{"formula": "GaF3 + CH3C(O)OH → Ga(CH3C(O)O)F2 + HF (protonolysis, gas phase)", "xc": "ωB97X-D3(BJ)", "length of the new gallium–oxygen bond in the first reaction product [Å]": 1.96, "first-product Mayer bond order for the newly created Ga–O bond": 1.23, "Hirshfeld charge of Ga in the first product [e]": 0.71, "d(H–F) of the new bond in the second product [Å]": 0.93, "Mayer bond order of the second product's new hydrogen–fluorine bond": 0.97}
{"formula": "fourth transition state in the aqueous cleavage of the Ga-O bond of Ga(OH)2(H2O)-OSi(OH)3 (a cluster model of a silicate of Ga) by H2O2 (keeping its O-O bond)", "case": "3 further explicit waters, etchant at 1 mol/L, a path on which the metal first binds the new group; at this point: Ga-O breaks", "xc": "B3LYP-D4/C-PCM", "distance between the central Ga and the leaving O [Å]": 2.752, "magnitude of the imaginary wavenumber [cm^-1]": 61}
{"formula": "first transition state in the aqueous cleavage of the Ga-O bond of Ga(OH)2(H2O)-OGa(OH)2(H2O) (a cluster model of Ga2O3) by HO2⁻ (keeping its O-O bond)", "case": "3 further explicit waters, etchant at 1 mol/L, a path on which the metal first binds the new group; at this point: Ga-O forms and H transfer", "xc": "B3LYP-D4/C-PCM", "distance between the central Ga and the leaving O [Å]": 1.962, "magnitude of the imaginary wavenumber [cm^-1]": 448, "length of the partially formed Ga-O bond [Å]": 2.155, "∠(incoming group···central atom–leaving group) [°]": 79}